Relaxed structures from a DFT study of these cases:
- an O vacancy with added H near the interface of amorphous HfO2 on amorphous Al2O3
- an O vacancy near the interface of amorphous HfO2 on amorphous Al2O3

They can include metastable forms and reference structures, such as a clean host or a free molecule. Learned potentials proposed many of the starting structures, and made any amorphous part.

A periodic cell (Al52HHf40O157, charge -1), relaxed in r2SCAN:
250
Lattice="11 0 0 0 11 0 0 0 23.3476" pbc="T T T"
Al 7.798 5.753 0.008
Al 3.322 7.179 0.008
O 0.768 4.538 0.138
Hf 0.062 6.574 0.246
Hf 1.203 9.519 0.349
Hf 4.708 2.328 0.445
O 2.426 0.188 0.517
O 9.681 3.103 0.506
O 3.766 5.469 0.517
O 7.145 7.283 0.629
Hf 8.181 1.861 0.824
Hf 4.531 10.011 0.955
Hf 8.086 8.971 1.111
O 1.764 7.616 1.15
O 10.075 8.255 1.156
O 4.44 7.839 1.316
O 8.609 -0.001 1.468
O 7.491 4.99 1.603
O 0.997 1.962 1.66
O 6.318 9.848 1.808
Hf 5.364 5.835 1.855
O 4.402 1.177 1.999
O 5.069 3.779 1.954
O 10.21 5.677 2.017
Hf 0.073 3.789 2.151
O 0.899 9.854 2.355
O 7.047 1.771 2.6
O 3.445 9.953 2.618
Hf 2.341 0.733 2.745
O 1.65 4.417 3.032
Hf 2.922 8.011 3.054
Hf 10.686 8.29 3.164
O 8.428 9.039 3.182
O 3.922 6.29 3.326
Hf 8.422 5.267 3.366
Hf 7.351 10.907 3.402
O 9.534 3.488 3.521
O 6.591 6.483 3.487
Hf 5.274 2.635 3.667
O 1.228 7.155 3.683
O 3.479 1.803 4.136
O 9.42 6.955 4.19
O 7.064 3.965 4.329
O 1.216 0.895 4.393
O 8.952 0.562 4.466
O 4.474 4.223 4.607
Hf 2.565 5.192 4.614
Hf 7.452 7.936 4.747
O 6.367 9.753 4.777
O 3.217 8.581 4.919
Hf 8.36 2.503 5.05
O 10.761 9.149 4.957
O 6.433 1.527 5.102
Hf 10.757 0.102 5.452
O 1.883 3.517 5.546
Hf 5.67 5.566 5.619
O 7.719 6.036 5.73
O 5.744 7.592 5.873
O 1.253 6.042 6.045
O 4.153 0.249 6.116
Hf 2.613 1.633 6.089
O 9.993 5.065 6.132
Hf 10.443 7.165 6.15
Hf 4.603 9.263 6.077
O 10.263 2.091 6.152
O 8.594 8.545 6.256
O 3.758 5.907 6.42
O 1.409 0.013 6.748
O 8.04 3.146 6.9
O 4.327 2.802 6.999
Hf 0.574 4.064 6.982
Hf 5.609 1.214 7.238
O 0.861 8.204 7.304
O 7.685 0.789 7.45
O 9.889 10.634 7.386
O 6.214 5.026 7.486
Hf 8.361 5.08 7.504
Hf 7.902 9.809 7.588
Hf 2.455 6.91 7.676
O 5.853 10.083 7.728
O 1.592 2.383 7.807
O 9.576 6.851 7.943
O 3.623 8.672 7.855
Hf 9.394 1.735 8.057
Hf 0.686 9.969 8.341
O 10.014 3.731 8.403
O 1.51 5.195 8.351
Hf 4.845 4.039 8.62
O 3.905 0.792 8.746
O 5.997 2.376 8.939
O 4.017 5.939 9.272
O 0.012 0.828 9.355
O 8.336 9.288 9.383
O 8.224 5.355 9.526
Hf 4.224 9.887 9.459
O 3.193 3.521 9.644
Hf 2.127 1.721 9.675
O 2.106 10.325 9.75
O 1.876 7.207 9.832
O 10.829 8.842 9.815
O 8.787 2.011 9.95
Hf 9.55 7.304 9.968
O 5.772 8.433 10.03
Hf 2.053 5.189 10.295
O 0.898 3.508 10.473
Hf 9.399 3.934 10.461
O 5.768 10.908 10.55
O 5.53 4.003 10.803
O 10.534 5.651 10.77
Hf 5.496 1.883 10.854
Hf 4.59 7.051 10.86
O 3.529 8.758 11.137
Hf 7.225 9.582 11.067
Hf 10.196 0.748 11.278
O 3.614 1.553 11.283
Hf 1.341 8.699 11.326
O 8.286 7.782 11.429
O 1.206 1.346 11.691
O 8.256 0.217 11.809
O 8.171 4.341 12.04
O 3.17 5.957 11.977
O 10.098 2.65 12.06
Al 6.461 4.684 12.089
O 6.117 6.438 12.086
Al 0.804 3.139 12.204
O 10.982 10.037 12.158
Al 10.657 6.323 12.511
O 6.462 2.085 12.648
Al 2.695 1.184 12.771
O 0.652 4.838 12.965
Al 7.484 7.282 12.975
H 1.589 7.631 13.004
O 6.87 9.053 13.029
Al 8.155 1.34 13.294
O 2.144 10.471 13.33
O 2.185 2.917 13.355
O 9.004 6.25 13.486
O 4.283 0.648 13.618
Al 2.921 6.623 13.638
O 9.852 0.726 13.699
O 6.561 4.522 13.886
Al 0.366 10.661 13.887
Al 8.361 4.521 13.955
O 3.707 8.226 14.003
Al 5.651 1.564 14.162
O 8.646 2.797 14.302
Al 3.629 10.042 14.285
O 7.046 0.502 14.512
O 4.42 5.866 14.506
Al 1.523 4.14 14.61
Al 6.875 9.742 14.664
O 6.785 7.268 14.768
O 0.881 1.204 14.925
Al 10.243 2.112 14.913
O 1.984 5.88 15.023
Al 4.984 7.546 15.057
Al 5.391 4.58 15.167
O 10.843 9.641 15.239
O 10.845 3.84 15.279
O 5.229 2.758 15.435
O 5.251 9.539 15.369
O 8.248 9.188 15.63
O 8.435 5.195 15.797
O 3.17 10.888 15.798
Al 8.219 7.312 15.901
Al 2.228 1.389 16.03
O 2.409 3.25 15.963
O 9.987 7.078 16.202
O 9.684 1.227 16.343
Al 10.257 5.188 16.399
Al 9.353 10.424 16.36
Al 0.064 8.45 16.514
O 4.331 7.35 16.693
Al 2.301 6.272 16.779
O 5.872 4.895 16.893
Al 4.389 10.326 17.029
O 1.642 7.93 17.148
Al 5.54 2.379 17.206
Al 7.66 4.671 17.334
O 0.751 5.505 17.311
O 7.276 2.859 17.385
O 5.383 0.707 17.497
O 7.37 7.194 17.495
Al 8.552 1.67 17.579
O 8.043 10.995 17.614
O 2.533 1.594 17.738
O 10.357 9.687 17.652
Al 2.551 3.429 17.757
Al 5.627 7.636 17.835
O 9.621 4.394 17.929
O 3.216 5.197 17.883
O 5.512 9.336 18.082
O 2.962 10.099 18.191
O 4.432 3.187 18.424
Al 4.924 4.995 18.459
Al 2.136 8.678 18.68
Al 6.843 10.325 18.683
O 1.19 3.565 18.937
Al 0.183 5.068 19.001
O 9.169 2.079 19.15
O 7.651 5.156 19.069
Al 2.709 0.538 19.239
O 5.332 6.591 19.185
Al 10.711 10.393 19.244
Al 8.029 7.022 19.268
O 0.875 0.662 19.526
O 9.75 6.926 19.493
O 7.656 8.92 19.5
Al 8.848 3.872 19.591
O 0.713 9.016 19.688
O 1.146 6.286 19.927
O 3.091 7.946 19.933
O 6.734 0.469 20.115
Al 1.014 2.329 20.189
O 2.766 2.015 20.291
O 5.385 4.458 20.278
Al 3.999 3.232 20.386
O 9.481 10.809 20.409
Al 8.297 1.309 20.547
O 10.298 4.272 20.539
Al 0.03 7.579 20.454
O 3.809 10.676 20.527
Al 2.715 6.337 20.764
O 7.872 3.079 20.872
Al 5.751 6.12 20.989
O 7.283 7.025 20.989
O 3.002 4.559 21.104
Al 4.002 8.922 21.137
Al 7.267 8.766 21.209
Al 5.306 0.348 21.261
O 5.093 2.273 21.416
O 5.679 9.41 21.559
Al 6.411 3.521 21.65
O 4.345 6.992 21.713
O 0.488 2.437 21.898
O 0.075 8.106 22.164
Al 9.552 10.654 22.158
O 8.493 1.043 22.32
Al 10.388 3.899 22.349
O 6.422 5.134 22.416
O 1.954 6.374 22.404
O 8.401 9.335 22.447
O 9.454 5.563 22.722
O 3.131 8.99 22.768
Al 2.518 4.591 22.885
O 0.092 10.979 22.895
O 5.19 0.435 23.037
O 2.841 2.827 23.214
Al 1.36 1.577 23.273
O 6.641 2.758 23.301

A periodic cell (Al52HHf40O157, charge +1), relaxed in r2SCAN:
250
Lattice="11 0 0 0 11 0 0 0 23.3476" pbc="T T T"
Al 3.313 7.146 0.011
O 0.76 4.5 0.152
Hf 0.057 6.53 0.238
Hf 1.194 9.462 0.319
Hf 4.694 2.292 0.436
O 2.427 0.137 0.542
O 9.674 3.075 0.517
O 3.755 5.436 0.526
O 7.107 7.257 0.647
Hf 8.168 1.843 0.836
Hf 4.494 9.983 0.964
Hf 8.065 8.936 1.092
O 1.756 7.578 1.156
O 10.037 8.19 1.156
O 4.412 7.809 1.331
O 8.566 10.974 1.506
O 7.48 4.961 1.558
O 0.966 1.906 1.651
Hf 5.351 5.802 1.824
O 6.29 9.807 1.796
O 5.057 3.748 1.948
O 4.398 1.14 2.01
O 10.191 5.619 2.022
Hf 0.053 3.728 2.132
O 0.89 9.789 2.352
Hf 2.287 0.662 2.721
O 7.046 1.766 2.655
O 3.451 9.907 2.683
O 1.654 4.364 2.991
Hf 2.88 7.966 3.048
Hf 10.657 8.242 3.142
O 8.393 8.996 3.175
Hf 8.422 5.23 3.285
O 3.901 6.258 3.336
Hf 7.303 10.861 3.354
O 9.503 3.444 3.518
O 6.586 6.415 3.49
Hf 5.196 2.593 3.639
O 1.176 7.082 3.64
O 3.367 1.799 4.081
O 9.376 6.908 4.188
O 7.029 3.982 4.332
O 1.118 0.832 4.364
O 8.857 0.524 4.493
O 4.429 4.196 4.579
Hf 2.514 5.139 4.553
Hf 7.402 7.9 4.71
O 6.313 9.713 4.764
Hf 8.278 2.487 5.012
O 3.102 8.402 4.99
O 10.721 9.098 4.952
O 6.324 1.552 5.138
Hf 10.649 0.054 5.425
O 1.749 3.48 5.501
Hf 5.695 5.505 5.559
O 7.692 6.044 5.811
O 5.638 7.509 5.787
O 4.037 0.182 6.016
Hf 2.488 1.576 5.982
O 1.252 6.071 6.009
Hf 4.538 9.219 6.002
Hf 10.392 7.16 6.126
O 10.174 2.038 6.194
O 9.97 5.065 6.211
O 8.526 8.544 6.212
O 3.77 5.594 6.62
O 1.293 0.002 6.75
O 4.109 2.716 6.793
O 8.016 3.169 6.863
Hf 0.53 4.004 6.987
Hf 5.469 1.192 7.154
O 0.757 8.226 7.332
O 9.757 10.606 7.365
O 7.527 0.774 7.467
O 6.189 4.976 7.503
Hf 8.321 5.083 7.523
Hf 7.793 9.782 7.528
Hf 2.39 6.926 7.606
O 5.75 10.019 7.662
O 1.575 2.346 7.836
O 3.597 8.619 7.822
O 9.499 6.901 7.92
Hf 9.223 1.715 8.04
Hf 4.474 4.17 8.209
O 1.515 5.146 8.302
Hf 0.563 9.998 8.314
O 9.996 3.647 8.441
O 3.832 0.675 8.614
O 5.659 2.545 8.734
O 3.969 5.966 9.298
O 8.217 9.147 9.313
O 10.741 0.829 9.357
Hf 4.24 9.815 9.404
Hf 2.329 1.633 9.582
O 1.748 7.204 9.634
O 3.084 3.564 9.693
O 8.442 5.477 9.653
O 2.039 10.299 9.741
O 8.166 2.326 9.771
Hf 9.382 7.431 9.902
O 10.723 9.039 9.962
O 5.741 8.419 10.064
Hf 2.029 5.232 10.263
Hf 9.337 3.768 10.389
O 5.848 10.982 10.37
Hf 5.781 2.075 10.686
O 0.478 4.021 10.68
O 5.748 4.103 10.924
Hf 4.661 6.962 10.89
O 3.47 8.648 11.043
Hf 7.193 9.646 11.065
O 3.844 1.639 11.178
Hf 1.381 8.498 11.198
Hf 10.466 0.355 11.323
O 10.786 6.751 11.29
O 1.31 1.494 11.492
O 8.286 7.864 11.517
O 8.477 0.119 11.672
O 9.923 2.376 11.853
O 3.056 6.046 11.947
Al 6.718 4.794 12.149
O 6.194 6.489 12.148
Al 0.606 3.114 12.219
O 8.595 4.726 12.201
O 0.269 9.834 12.339
O 6.792 2.16 12.529
Al 2.88 1.365 12.679
Al 10.111 5.909 12.661
H 1.491 7.611 13.002
O 6.801 9.173 13.023
Al 8.454 1.431 13.11
Al 7.428 7.443 13.075
O 0.222 4.664 13.203
O 2.077 2.984 13.305
O 2.294 10.776 13.372
O 10.109 0.731 13.626
O 4.486 0.795 13.553
Al 2.889 6.69 13.659
O 8.903 6.535 13.811
O 6.679 4.537 13.912
O 3.677 8.32 13.985
Al 0.574 10.685 14.037
Al 5.906 1.672 14.052
Al 8.419 4.51 14.206
O 8.851 2.815 14.268
Al 3.766 10.209 14.258
O 7.267 0.575 14.403
O 4.445 5.919 14.439
Al 1.5 4.121 14.694
Al 6.938 9.862 14.666
O 6.738 7.337 14.807
Al 10.35 2.096 15.041
O 1.991 5.872 15.016
Al 4.965 7.633 15.041
O 0.935 1.215 15.109
Al 5.413 4.634 15.15
O 5.302 9.62 15.329
O 10.935 9.634 15.297
O 5.369 2.796 15.38
O 10.927 3.772 15.539
O 8.303 9.202 15.583
Al 8.286 7.322 15.836
O 3.296 10.984 15.79
O 8.507 5.146 15.887
O 2.548 3.281 15.959
Al 2.344 1.438 16.078
O 10.033 7.064 16.274
O 9.653 1.187 16.354
Al 9.376 10.398 16.405
Al 10.33 5.2 16.528
Al 0.105 8.435 16.57
O 4.335 7.361 16.67
Al 2.372 6.3 16.797
O 5.89 4.93 16.884
Al 4.441 10.366 17.036
Al 5.586 2.4 17.177
O 1.694 7.942 17.169
O 7.316 2.892 17.389
Al 7.654 4.717 17.393
O 0.843 5.525 17.371
O 5.456 0.728 17.52
O 7.426 7.157 17.465
Al 8.539 1.65 17.603
O 8.057 10.967 17.639
O 10.366 9.66 17.694
O 2.601 1.63 17.777
Al 2.613 3.463 17.777
Al 5.673 7.62 17.796
O 3.271 5.224 17.917
O 9.696 4.453 18.043
O 5.545 9.325 18.029
O 3 10.122 18.175
O 4.484 3.197 18.415
Al 4.967 4.999 18.482
Al 2.187 8.698 18.691
Al 6.838 10.323 18.696
O 1.259 3.565 18.968
Al 0.246 5.044 19.05
O 7.663 5.154 19.119
O 9.163 2.083 19.164
O 5.398 6.605 19.18
Al 2.736 0.541 19.25
Al 8.032 7.032 19.289
Al 10.742 10.392 19.264
O 0.897 0.671 19.515
O 7.613 8.898 19.512
Al 8.883 3.879 19.63
O 9.738 6.998 19.561
O 0.77 9.035 19.717
O 3.127 7.924 19.928
O 1.149 6.294 19.965
O 6.747 0.455 20.142
Al 1.047 2.322 20.205
O 2.795 1.993 20.33
O 5.394 4.457 20.285
Al 4.019 3.221 20.392
O 9.498 10.806 20.419
Al 0.055 7.605 20.471
O 3.825 10.65 20.53
Al 8.308 1.305 20.567
O 10.343 4.255 20.575
Al 2.726 6.319 20.773
O 7.911 3.084 20.926
Al 5.759 6.114 20.997
O 7.298 7.008 21.047
O 3.013 4.539 21.117
Al 4.014 8.899 21.145
Al 7.265 8.752 21.224
Al 5.313 0.327 21.274
O 5.109 2.262 21.431
O 5.681 9.39 21.596
Al 6.421 3.507 21.667
O 4.343 6.97 21.726
O 0.487 2.399 21.907
O 0.116 8.117 22.196
Al 9.561 10.639 22.16
O 8.494 1.018 22.346
Al 10.389 3.859 22.356
O 6.389 5.114 22.435
O 1.947 6.337 22.415
O 8.415 9.317 22.453
O 9.451 5.546 22.727
O 3.121 8.961 22.772
Al 2.511 4.553 22.887
O 0.096 10.96 22.913
O 5.166 0.406 23.05
O 2.825 2.788 23.226
Al 1.35 1.527 23.267
O 6.633 2.731 23.323
Al 7.783 5.759 23.313

A periodic cell (Al52HHf40O157, charge +3), relaxed in r2SCAN:
250
Lattice="11 0 0 0 11 0 0 0 23.3476" pbc="T T T"
Al 3.325 7.155 0.016
O 0.765 4.499 0.141
Hf 0.07 6.538 0.244
Hf 1.223 9.474 0.292
Hf 4.709 2.269 0.438
O 9.678 3.087 0.493
O 3.775 5.448 0.532
O 2.463 0.139 0.563
O 7.102 7.244 0.628
Hf 8.193 1.834 0.766
Hf 8.064 8.93 1.028
Hf 4.503 9.986 1.018
O 10.054 8.221 1.12
O 1.793 7.605 1.161
O 4.418 7.839 1.342
O 7.488 4.971 1.547
O 8.606 10.977 1.46
O 0.97 1.898 1.651
Hf 5.387 5.816 1.804
O 6.327 9.815 1.772
O 5.085 3.749 1.934
O 4.421 1.129 2.033
O 10.195 5.61 1.995
Hf 0.059 3.726 2.11
O 0.917 9.87 2.316
O 7.081 1.783 2.607
Hf 2.344 0.712 2.737
O 3.49 9.916 2.813
O 1.694 4.36 2.923
Hf 2.873 7.982 3.064
Hf 10.644 8.406 3.105
O 8.437 9.033 3.125
Hf 8.46 5.268 3.259
O 3.917 6.296 3.317
Hf 7.409 10.902 3.283
O 9.547 3.485 3.527
O 6.604 6.448 3.481
Hf 5.283 2.613 3.627
O 1.139 7.226 3.601
O 3.444 1.872 4.115
O 9.402 6.977 4.138
O 7.104 4.027 4.348
O 1.229 0.914 4.405
O 8.924 0.596 4.465
Hf 2.611 5.078 4.47
O 4.52 4.212 4.557
Hf 7.431 7.953 4.67
O 6.331 9.792 4.659
O 10.728 9.223 4.923
Hf 8.368 2.552 5.044
O 6.421 1.646 5.193
O 3.102 8.32 5.186
Hf 10.722 0.167 5.409
O 1.829 3.549 5.554
Hf 5.731 5.564 5.556
O 1.26 6.087 5.811
O 7.76 6.134 5.789
O 5.7 7.614 5.77
Hf 4.665 9.376 5.918
Hf 2.587 1.692 6.048
Hf 10.356 7.23 6.045
O 4.147 0.329 6.062
O 10.225 2.098 6.166
O 10.047 5.14 6.217
O 8.556 8.654 6.166
O 3.82 5.789 6.4
O 1.392 0.114 6.788
O 8.104 3.233 6.935
O 4.328 2.918 7.006
Hf 0.709 4.306 7.042
Hf 2.556 7.201 7.008
Hf 5.624 1.356 7.165
O 0.77 8.289 7.184
O 9.857 10.68 7.348
O 6.257 5.109 7.498
Hf 8.37 5.166 7.505
Hf 7.9 9.88 7.539
O 7.684 0.867 7.552
O 5.851 10.108 7.588
O 1.597 2.537 7.849
O 3.648 8.768 7.779
O 9.488 6.992 7.885
Hf 9.408 1.838 8.045
Hf 0.582 10.005 8.249
O 1.608 5.694 8.3
O 10.156 3.845 8.443
O 3.904 0.875 8.636
Hf 4.9 4.158 8.626
O 5.984 2.492 8.911
O 8.382 9.313 9.347
Hf 4.351 9.992 9.296
O 10.912 0.843 9.357
Hf 2.299 1.759 9.555
O 8.377 5.465 9.605
O 4.199 5.994 9.593
O 2.127 10.446 9.617
O 3.2 3.612 9.662
Hf 9.44 7.474 9.838
O 0.048 8.754 9.828
O 8.808 2.286 9.994
O 5.742 8.449 10.031
O 5.949 0.03 10.244
Hf 2.254 5.398 10.192
Hf 9.633 4.084 10.4
O 0.785 4.029 10.612
O 2.26 7.446 10.598
Hf 5.686 1.953 10.875
O 5.829 4.01 10.887
Hf 7.202 9.64 11.008
O 10.432 6.244 11.087
Hf 4.424 7.347 11.066
Hf 1.655 9.271 11.186
O 3.755 9.322 11.198
Hf 10.168 0.886 11.269
O 3.784 1.618 11.268
O 8.233 7.841 11.447
O 1.316 1.549 11.527
O 8.281 0.243 11.744
O 10.992 10.154 12.034
O 10.14 2.758 12.1
Al 0.826 3.233 12.18
Al 6.548 4.886 12.168
O 2.975 5.702 12.179
O 6.007 6.563 12.211
O 8.447 4.808 12.435
Al 2.752 1.3 12.709
O 6.504 1.917 12.737
H 0.97 5.568 12.722
Al 9.771 6.065 12.687
Al 7.321 7.535 13.01
O 6.733 9.235 12.966
O 0.266 5.042 13.141
O 2.16 10.462 13.094
Al 8.091 1.089 13.385
O 2.092 3.046 13.386
O 9.837 0.609 13.705
O 4.154 0.723 13.727
Al 3.076 6.281 13.792
O 8.838 6.979 13.837
Al 0.367 10.567 13.838
O 6.474 4.375 13.886
O 3.528 8.043 13.863
Al 5.626 1.482 14.244
Al 8.18 4.185 14.198
Al 3.533 10.011 14.231
O 8.582 2.549 14.364
O 6.968 0.361 14.632
O 4.526 5.796 14.611
Al 6.77 9.591 14.738
O 6.633 7.525 14.798
O 0.892 1.106 14.881
Al 10.239 1.962 14.93
Al 1.519 3.96 14.859
O 0.214 9.247 14.926
O 2.018 5.69 15.077
Al 4.848 7.57 15.081
O 5.048 9.48 15.25
O 10.801 3.702 15.309
Al 5.387 4.456 15.275
O 5.252 2.668 15.53
O 8.274 9.189 15.638
O 8.423 5.087 15.718
Al 8.315 7.281 15.7
O 3.019 10.704 15.793
O 2.441 3.068 16.045
Al 2.177 1.225 16.094
O 10.021 6.976 16.231
O 9.667 1.147 16.384
Al 10.263 5.133 16.433
Al 0.119 8.374 16.403
Al 9.14 10.418 16.547
O 4.23 7.271 16.701
O 5.855 4.878 16.942
Al 2.331 6.188 16.862
Al 4.292 10.212 17.022
O 1.63 7.815 17.174
Al 5.564 2.261 17.3
O 0.778 5.362 17.311
O 7.266 2.867 17.433
Al 7.647 4.79 17.392
O 7.428 6.98 17.384
O 5.352 0.571 17.525
O 10.415 9.682 17.503
Al 8.572 1.723 17.622
O 7.983 0.049 17.722
O 2.543 1.45 17.782
Al 2.582 3.285 17.844
Al 5.659 7.487 17.756
O 9.549 4.398 17.921
O 3.221 5.076 17.939
O 5.548 9.205 17.873
O 2.962 9.992 18.23
O 4.441 3.076 18.467
Al 4.923 4.902 18.526
Al 2.117 8.573 18.691
Al 6.699 10.307 18.652
O 1.16 3.454 18.942
Al 0.199 4.981 19.024
O 9.219 2.068 19.183
O 7.619 5.131 19.157
O 5.355 6.539 19.171
Al 10.706 10.32 19.181
Al 2.7 0.431 19.295
Al 8.014 6.985 19.273
O 7.554 8.856 19.414
O 0.865 0.567 19.546
O 9.72 6.919 19.508
Al 8.814 3.847 19.626
O 0.674 8.941 19.639
O 1.131 6.225 19.932
O 3.073 7.876 19.959
O 6.693 0.418 20.122
Al 0.985 2.23 20.202
O 2.742 1.94 20.314
O 5.335 4.411 20.304
O 9.453 10.725 20.337
Al 3.958 3.167 20.449
Al 8.28 1.249 20.52
O 10.278 4.252 20.538
Al 0.015 7.528 20.456
O 3.807 10.608 20.545
Al 2.696 6.278 20.786
O 7.825 3.008 20.855
Al 5.757 6.091 20.987
O 7.288 7.009 21.019
O 2.967 4.502 21.136
Al 4.009 8.85 21.148
Al 7.263 8.755 21.154
Al 5.294 0.281 21.294
O 5.063 2.22 21.466
Al 6.386 3.477 21.648
O 5.681 9.369 21.552
O 4.348 6.951 21.727
O 0.48 2.402 21.904
Al 9.599 10.603 22.086
O 0.116 8.091 22.163
O 8.543 0.996 22.288
Al 10.403 3.873 22.333
O 6.417 5.093 22.401
O 1.951 6.337 22.429
O 8.415 9.306 22.398
O 9.471 5.558 22.707
O 3.138 8.964 22.774
O 0.137 10.95 22.841
Al 2.518 4.55 22.916
O 5.186 0.368 23.071
O 2.837 2.781 23.244
Al 1.362 1.527 23.265
O 6.638 2.714 23.297
Al 7.798 5.748 23.289
